crystal, symmetry, method, remark, alloy formation enthalpy from the I4/mmm parent compounds MnNi5Ga2 and MnNi5Al2 [meV per atom]
GaAlNi5Mn, Fmm2, LDA, doubtful: it includes the strain energy of another functional's geometry, -6.384